Calculated properties

| Crystal | Space group | Case | Theory | Remark | Result |
|---|---|---|---|---|---|
| amorphous 3:2:1 indium-gallium-zinc oxide | - | O atom (neighbours Ga at 1.82 Å (which has 4 O), In at 2.08 Å (6 O), In at 2.14 Å (6 O)), defect-free, melt-quenched sample 1, broadened by 1 eV, energy scale aligned to the experimental peak of ZnO | r²SCAN with a full core hole | not checked against measurements; a learned potential made the glass | O K-edge absorption cross section at the 1st of 4 peaks 0.89 Mb; O K-edge XAS intensity at the top of peak 2 of 4 (as a cross section) 0.75 Mb; σ_abs at the 3rd of 4 O K-edge peaks 0.79 Mb; O K-edge NEXAFS peak height (absolute cross section, 4th of 4 peaks) 0.34 Mb |
| 4H-SiC | - | (Si_C–Ti_Si) defect complex, 4H polytype, charge -1, spin 1/2, on the quasi-cubic site of C and the quasi-cubic site of Si, about Cs symmetry, nucleus: Si with 3 C at 1.88 to 1.89 Å and 1 Si at 2.17 Å, 3.82 Å from the atom with the most spin, mean of 2 alike | PBEsol on HSE06 geometries | the isotropic part lacks core polarization | ²⁹Si a_iso -17.4 MHz; axial component b of the ²⁹Si hyperfine tensor (A∥ = a + 2b) -0.74 MHz |
| amorphous 1:4:1 indium-gallium-zinc oxide | - | Ga atom (bonded to 4 O; 3.95 Å from the defect) at interstitial H (charge -1; as a hydroxyl; nearest metals Zn at 2.3 Å, Ga at 2.3 Å, In at 2.5 Å, Ga at 2.8 Å and Ga at 3.0 Å) | r²SCAN | such values missed their lab check; a learned potential made the glass; metals trap two of the electrons, and in HSE06 such forms are almost never as stable as charge +1; the sign means little, as η is near 1 | gallium-71 quadrupolar coupling C_Q -9.4 MHz; quadrupolar asymmetry 0.94 |
| monoclinic HfO2 | P21/c | Si on Hf's site next to Si on Hf's site, charge +1, spin 1/2, about C1 symmetry, nucleus: O with 3 Hf at 2.02 to 2.17 Å, 4.8 Å from the atom with the most spin | PBEsol on HSE06 geometries | the sign means little, as η is near 1 | ¹⁷O quadrupole coupling constant -0.53 MHz |
| (101) surface of α-cristobalite SiO2 with a single-silanol density of 4.9 nm⁻² | - | O atom (in C3H8O3V; bonded to H and V; donating an H bond to O) of the adsorbed product of the step O-VO(OiPr)2* + H2O → O-VO(OH)(OiPr)* + iPrOH (earlier: VO(OiPr)3 binds at O-H and loses OiPr as iPrOH), adsorbate coverage of 0.61 per nm² | PBEsol ΔSCF on r²SCAN+rVV10 geometries | not checked against measurements; the product may have lower forms | core-level O 1s binding-energy shift (relative to O bonded to V in gaseous VO(OiPr)3) 0.92 eV |
| a Si vacancy near the interface of HfO2/SiO2 on Si(001) | - | 3.0 Å into the Si from interface 1, the upper (001) face of Si against SiO2 | TASK | one site in one model; shallow levels aren't counted; a nearby site is lower; a lower state of another sort isn't counted | ground-state charge state in the p-type limit (E_F at the Si VBM) 0.00 e; charge state of lowest formation energy at the Si conduction band minimum -2 e |
| HCHO(a) → HCO(a) + H(a) on the Rh(111) surface with a preadsorbed fluorine density of 11.9 atoms/nm² | - | supercell area of 1.01 nm² | optB88-vdW//rev-vdW-DF2 | the same calculation in rev-vdW-DF2 missed its lab check on clean surfaces' barriers; the barrier may be too high, as the path starts above the reactants' lowest state; only an estimate, as no saddle converged | transition-state energy relative to the adsorbed reactant 1.50 eV; difference in gas-referenced transition-state energy between the covered and clean surfaces (covered − clean) 1.12 eV |
| amorphous SiO_x network with stoichiometry x = 1.5 (represented by Si44O66) | - | one NH3 molecule, at one cell's bottleneck, in a ring of 10 Si and 4 O atoms, centred 1.7 Å from the nearest atom of the undisturbed glass, closest contact H to O 1.98 Å | transition-state theory on r²SCAN+rVV10 | not checked against measurements; the glass is a bond-switching model; for the intact gas, which may also react with the glass; a lower path may be missing; uncertain by an order of magnitude or more; a real film may be far more permeable | decimal logarithm of the permeability P (mol m⁻¹ s⁻¹ Pa⁻¹) of that simulation cell in the dilute-gas limit at 200 °C -23.3; decimal logarithm of the permeability P (mol m⁻¹ s⁻¹ Pa⁻¹) of that simulation cell in the dilute-gas limit at 400 °C -21.1; decimal logarithm of the permeability P (mol m⁻¹ s⁻¹ Pa⁻¹) of that simulation cell in the dilute-gas limit at 900 °C -18.8 |
| layered hexagonal (held flat) AlN with Ca on 16.7% of the cation sites and Zr on 16.7% of the cation sites | - | clamped to the wurtzite phase's (0001) plane at +2% biaxial strain, one quasi-random Al32Ca8Zr8N48 cell | r²SCAN+rVV10 | the same calculation in HSE06 missed its lab check | calculated energy gap (counting any defect levels) 0.9 eV |
| gas-phase dissociation ZnMe(SiMe3) → ZnMe + SiMe3 | - | - | CCSD(T)//ωB97X-D3(BJ) | not checked against measurements | bond dissociation energy (BDE) at 0 K 3.01 eV |
| amorphous In-Ga-Zn oxide (In:Ga:Zn = 5:1:3) | - | Zn atom (neighbours O at 2.08, 2.09, 2.13, 2.27 and 2.33 Å; H at 1.73 Å; nearest metal In at 2.88 Å; 1.73 Å from the defect) at two interstitial H from a split H2 (charge 0; as one H on metal and a hydroxyl; the metals nearest to either H are Zn at 1.7 Å, Zn at 2.0 Å, In at 2.5 Å, In at 2.6 Å and In at 2.6 Å) | LAK on r²SCAN geometries | such values missed their lab check; a learned potential made the glass | QCC C_Q for Zn-67 -13.0 MHz; quadrupolar asymmetry 0.28 |
| amorphous indium-zinc oxide (1:3 In:Zn) | - | O atom (neighbours Zn at 1.93 Å (which has 4 O), In at 2.07 Å (6 O), In at 2.12 Å (6 O)), defect-free, melt-quenched sample 5, broadened by 1 eV, energy scale aligned to the experimental peak of ZnO | r²SCAN with a full core hole | such values missed their lab check; a learned potential made the glass | E_peak (O K-edge XAS, peak 5 of 5) 545.1 eV |
| Si2 V1 | P6222, No. 180 | random distribution of silicon vacancies, 18% Si-site defects, equivalent to 12.2 in every 100 lattice sites, spins initialized ferromagnetically | PBEsol | the lattice partly rebuilt itself on relaxing; a cell changed shape, which a film might not allow | atomic RMSD from ideal lattice sites 0.37 Å; largest principal lattice strain in any cell vs. the perfect crystal at the same volume (±2 points) 5.8 % |
| anatase (TiO2) | - | point defect Co_Ti, charge +1, spin 1, about Cs symmetry, nucleus: Ti with 6 O at 1.94 to 2.00 Å, 3.01 Å from the atom with the most spin | DD-PBE0 on HSE06 geometries | not checked against measurements; a lower, rearranged state exists | nuclear quadrupole coupling constant C_Q of ⁴⁷Ti 7.25 MHz |
| a free-standing (111) film of 6 cation layers cut from polar orthorhombic (Pca21) ZrO2 | - | polar axis c, with 1 × (OH⁻ added on the positive face and H⁺ added on the negative face), doped with 1 Al for Zr and 1 interstitial H per 46 Å² cell, dopants in the outermost cation layer at the polarization's negative face | one-shot HSE06 on r²SCAN+rVV10 orbitals and geometries | not checked against measurements; includes a lasting rearrangement of the host | solution energy (corundum and H2O consumed, monoclinic ZrO2 formed) -0.181 eV per Al |
| amorphous gallium-zinc oxide (1:1 Ga:Zn) | - | Ga atom (bonded to 4 O at 1.83 to 1.85 Å), defect-free, melt-quenched sample 5 | LAK on r²SCAN geometries | such values missed their lab check; a learned potential made the glass | gallium-71 quadrupolar coupling C_Q -11.1 MHz |
| amorphous 1:2:1 indium-gallium-zinc oxide | - | Zn atom (bonded to 4 O; 3.29 Å from the defect) at interstitial H (charge +1; as a hydroxyl; nearest metals Ga at 2.5 Å, In at 2.7 Å, In at 3.0 Å, Zn at 3.0 Å and Ga at 3.1 Å) | HSE06 on r²SCAN geometries | such values missed their lab check; a learned potential made the glass | QCC C_Q for Zn-67 28.9 MHz |
| amorphous 5:1:6 indium-gallium-zinc oxide | - | O atom (bonded to 2 In and 1 Zn at 1.91 to 2.16 Å), defect-free, melt-quenched sample 7 | r²SCAN with semicore states | such values missed their lab check; a learned potential made the glass | oxygen-17 quadrupolar coupling C_Q 4.11 MHz |
| silicon-rich a-SiN:H ([H] = 13 at.%, cell composition Si52N56H16) | - | reaction Si-Si + HCl → Si-Cl + H-Si of one molecule with one Si-Si bond, Si–Si bond of 2.6 Å selected to give a low product energy, with 2 N and 2 Si around the attacked Si and 1 N plus 3 Si on the leaving Si, at angles of 109°, 112° and 126° to the bond | PBE0-D3(BJ) on r²SCAN+rVV10 geometries | the same calculation in r2SCAN+rVV10 missed its lab check on reaction energies; the glass is a bond-switching model; the molecule splits at another bond first | net reaction energy E_rxn (reference: molecule in vacuum and empty glass matrix, negative values favorable) -1.13 eV |
| c-BN | - | point defect Cr_B, charge -2, spin 5/2, about Td symmetry, nucleus: N with 4 B at 1.53 to 1.58 Å, 4.0 Å from the atom with the most spin, mean of 12 alike | HSE06 | - | nitrogen-14 hyperfine interaction tensor eigenvalue closest to zero 1.84 MHz; principal component of A(¹⁴N) with the second-largest magnitude 1.86 MHz; ¹⁴N hyperfine A-tensor eigenvalue with the largest absolute value 2.29 MHz; part of the ¹⁴N hyperfine constant a_iso due to core-electron spin polarization -0.04 MHz |
| short-circuited TiN(111)/Pca2_1-ZrO2(001)/TiN(111) heterostructure with each electrode terminated by its Ti plane | - | 8 cation planes thick, rock-salt TiN strained to fit the film, abrupt single-domain model, polarization counted from cubic fluorite, with 1/2 O removed and 1/2 N added for each outermost cation at its top interface, polarized toward the top interface | r²SCAN+rVV10 | not checked against measurements; includes any change in the interface's reconstruction | energy change from the stoichiometric interface (relative to O2 and N2 at 0 K, uncorrected) 1.73 eV per O replaced |
| wurtzite GaN | - | (Mn_Ga–F_i) defect complex, charge +1, spin 1, about Cs symmetry, nucleus: Ga with 4 N at 1.93 to 2.01 Å, 3.24 Å from the atom with the most spin, mean of 2 alike | HSE06 | may be spin-contaminated | ⁶⁹Ga nuclear quadrupole coupling eQV_zz/h 17.9 MHz; η_EFG 0.17; Voronoi spin population of the atom 0.008 electrons; integrated s spin density inside the atomic PAW sphere 0.003 electrons; p-orbital spin population in the atom's PAW sphere 0.005 electrons |
| the reaction cyclo[CH(SiH2)CHCHCHCH]* → cyclo[CH(SiH)CHCHCHCH]* + H* on Si-terminated Mo5Si3(110) | - | - | optB88-vdW//rev-vdW-DF2 | not checked against measurements | energy of reaction with all species adsorbed separately -0.03 eV |
| a-Si3N4 with 4.3 NH2/nm² and 4.3 NH/nm² | - | etch step (*N)2SiF2 + HF(g) + HF(g) → (*N)SiF3 + *NH + HF(g) (HF breaking the Si-N back bond, with a second HF as the proton's relay; once the site has reacted with 1 HF), Si site with initial bond lengths Si-F 1.59, 1.60 Å and Si-N 1.71, 1.73 Å, breaking the 1.71 Å bond, 1.16 nm² cell | RPBE//r²SCAN+rVV10 | not checked against measurements; one patch of a glass that a learned potential made; one site of one small amorphous model; the surface is metastable, as it has a lower form | net energy change from separated reactants to separated products at the best site located -1.25 eV |
| B2 Hf1 | P6/mmm, No. 191 | interstitial F diffusion, highest TS for 2D diffusion in the (001) plane, F coordination: 2 Hf + 4 B | r²SCAN | - | q_Bader(F) -0.83 e; F Bader volume 7.3 Å3 |
| the aqueous cleavage of the Sn-O bond of Sn(OH)3-OZn(OH)(H2O)2 (a cluster model of an oxide of In, Ga, Zn or Sn, such as IGZO or ITO) by HF | - | 3 further explicit waters, etchant at 1 mol/L, an alternative to the lowest path found, a path on which the metal first binds the new group | ωB97M-V/SMD//B3LYP-D4 | this method missed its lab check; the metal has fewer neighbors than in many solids, so may react far more easily than its film; the metal may hold too few waters; ωB97M-V's barriers on metals are below measured ones; forms with a further bridge, which can be much lower, were left out | largest free energy barrier at 25 °C measured from the reactants or any preceding minimum 62.7 kJ/mol |
| P21/c Hf0.5Zr0.5O2 with 6.25% of the cations replaced by La and 3.12% by W | - | fully relaxed, single Zr15Hf14La2WO64 SQS | PBEsol | - | ε_r^S (static, mean) 21.1; minimum principal value of the static relative permittivity tensor at fixed strain 17.0; intermediate principal clamped static permittivity ε^S 22.0; highest principal static relative permittivity at constant strain 24.4 |
| an O vacancy with added 2 H near the interface of Si4O5N2 on Si(001) | - | 0.6 Å into the amorphous Si4O5N2 from interface 1 | HSE06 | one site in one model; not checked against measurements | binding energy (positive if bound) relative to 2 separate atoms of interstitial H 4.3 Å into the amorphous Si4O5N2 (Fermi level at the VBM of Si) 3.01 eV; binding energy (positive if bound) relative to 2 separate atoms of interstitial H 4.3 Å into the amorphous Si4O5N2 (Fermi level at mid-gap of Si) 4.13 eV; binding energy (positive if bound) relative to 2 separate atoms of interstitial H 4.3 Å into the amorphous Si4O5N2 (Fermi level at the CBM of Si) 3.37 eV |
| amorphous 1:1:2 indium-gallium-zinc oxide | - | Ga atom (bonded to 5 O; 3.32 Å from the defect) at an O vacancy (charge +2; the missing O was bonded to 4 In; nearest metals In at 2.3 Å, In at 2.4 Å, In at 2.4 Å, Zn at 2.8 Å and In at 3.3 Å) | r²SCAN | such values missed their lab check; a learned potential made the glass; includes a lasting rearrangement of the glass | gallium-71 quadrupolar coupling C_Q 16.6 MHz; quadrupolar asymmetry 0.77 |
| the reaction Ir(C2H4)2(Cp)* → Ir(C2H4)(Cp)* + C2H4* on Si-terminated IrSi(011) (axes b < a < c) | - | - | RPBE//rev-vdW-DF2 | the saddle has no imaginary mode on a rigid slab | E_TS − E(gas-phase reactant) 0.71 eV |
| Y at the (10-11)[1-210] symmetric tilt grain boundary in hcp Ru | - | one solute atom per 0.66 nm² | PBEsol | only its sign in r2SCAN was checked against measurements | Rice-Wang change in work of separation per solute atom, solute at its most stable site on either fracture surface (negative if embrittling) -2.93 eV |
| amorphous indium-zinc oxide (5:1 In:Zn) | - | In atom (bonded to 5 O; 3.56 Å from the defect) at an O vacancy holding one H (charge +1; as H on metal; the missing O was bonded to 3 In; nearest metals In at 1.9 Å, In at 2.0 Å, In at 2.1 Å, In at 3.6 Å and In at 3.7 Å) | HSE06 on r²SCAN geometries | such values missed their lab check, which had only other elements; a learned potential made the glass | indium-115 quadrupolar coupling C_Q -441 MHz |